Computed values

Within PBEsol, Vac_Ga⁰ in VZn₂Ga (space group #123) (32-atom cell, chemical potentials of the pure elements) is found to have a formation energy of 1.99 eV.
Within HSE06, Zn_Ga in Ba₄SrGaAl₅ (space group #187) (site fraction 1/4) is found to have a substitution energy of 0.54 eV.
Within HSE06, the BeCdSe₂(010) surface (space group #26) (20.9 Å thick film) is found to have a CBM depth below vacuum of 3.32 eV.
Within MACE-MPA-0 (machine-learned potential), TiNi2CuAl2 (space group Amm2) (remark: without LO-TO splitting) is found to have a highest phonon wavenumber at q = 0 (without LO–TO splitting) of 304 cm^-1.
Within MACE-MPA-0 (machine-learned potential), Nb₁₀CuRh (space group #12) (remark: doubtful: the cell and its end members may not have kept one structure) is found to have an alloy formation enthalpy from the Cmmm parent compounds Nb₅Rh and Nb₅Cu of -1.465 meV/atom.
Ti_Li⁰ in Li₂BaTiO₄ (space group #121) (cell size N_atoms = 32) was studied in r2SCAN, where its total spin magnetic moment of the cell equals 0.999 μB and its largest single-site spin moment (m_max) equals 0.456 μB.
A neutral Br vacancy in NbOBrI2 (space group C2) (30-atom cell) was studied in rVV10, where its total spin magnetic moment of the cell equals 1 μB.
the InAl₂C(101̄0) surface (space group #194) (13.5 Å thick film) was studied in HSE06, where its work function φ equals 3.54 eV.
Within PBEsol, a neutral Pt-on-Ag antisite in La3Pt7Ag2 (space group C2/m) (36-atom cell) is found to have an average DOS within approximately ±0.4 eV of the Fermi level of 0.568 states/eV per atom.
Na_Zn in chalcopyrite ZnGeAs₂ (site fraction 1/8) was studied in PBEsol, where its substitution energy equals 1.36 eV.
A neutral La vacancy (next to 9 Te) in La4BiTe7 (space group P-4m2) (24-atom cell, from the pure elements) was studied in MACE-MPA-0 (machine-learned potential), where its formation energy equals 5.11 eV.
the Hf₂CoN₂(001) surface (space group #139) (11.6 Å thick film) was studied in HSE06, where its calculated band-gap energy equals 0.00 eV.
the Si₃Ge₂Sn(010) surface (space group #8) (4.0-Å-thick slab passivated with hydrogen) was studied in HSE06, where its slab thickness between the outermost non-H nuclei equals 2.361 Å and its minimum pair distance r_min (H atoms omitted) equals 2.342 Å.
Within SevenNet-l3i5 (machine-learned potential), V_Mg⁰ (site 1 of 3) in Mg₅Ag₆Al (space group #12) (24-atom cell, chemical potentials of the pure elements) is found to have a formation energy of 1.00 eV.
Within r2SCAN, Ba₂Sr₂IrS₆ (space group #155) is found to have a mean atomic volume of 25.6 A^3/atom.
Within PBEsol, SmAu₂Si₂ (space group #139) is found to have an average DOS within approximately ±0.2 eV of the Fermi level of 2.096 states/eV per atom, a degree of spin polarisation around EF of 86.65 % and a largest single-site spin moment (m_max) of 5.564 μB.
Mg_Ti in cubic perovskite SrTiO₃ (site fraction 1/7) was studied in PBEsol (remark: doubtful: the moment doesn't fit the electron count, so bands are partly filled on this k-mesh), where its total spin magnetic moment of the cell equals 0.845 μB and its largest single-site spin moment (m_max) equals 0.039 μB.
N_S (site 5 of 7) in W₃Mo₂S₇Se₃ (space group #8) (site fraction 1/14) was studied in r²SCAN+D3(BJ)-ATM (remark: doubtful), where its substitution energy equals 1.67 eV.
Within PBEsol, W_Mo in TaNbMoCr (space group #216) (site fraction 1/8) is found to have an average DOS within approximately ±0.4 eV of the Fermi level of 0.896 states/eV per atom.
Within rVV10, Oᵢ⁰ in VNi₁₄Ge (space group #123) (cell size N_atoms = 32) is found to have an average DOS within approximately ±0.4 eV of the Fermi level of 1.369 states/eV per atom, a degree of spin polarisation around EF of -29.56 %, a total spin magnetic moment of the cell of 7.526 μB and a largest single-site spin moment (m_max) of 0.494 μB.
Sr₂PtAuAl₁₂ (space group #139) was studied in HSEsol+SOC, where its average DOS within approximately ±0.4 eV of the Fermi level equals 0.206 states/eV per atom and its alloy formation enthalpy from the P4/mmm parent compounds SrPtAl₆ and SrAuAl₆ equals -7.569 meV/atom.
Within PBEsol, Sn_Si⁰ (site 5 of 12) in ordered Sn₀.₁₈₇₅Ge₀.₀₆₂₅Si₀.₇₅ (space group #8) (cell size N_atoms = 32) (remark: doubtful: it relaxed to a cell whose proportions differ from the given one's by over 8%) is found to have an average DOS within approximately ±0.4 eV of the Fermi level of 0.160 states/eV per atom.
the Rb₂MgFeH₆(112̄0) surface (space group #164) (9.0 Å thick film) was studied in r2SCAN, where its CBM depth below vacuum equals 1.74 eV.
Within r²SCAN-L, LaBiIn₂O₆ (space group #31) is found to have a CBM effective mass of 0.99 m0.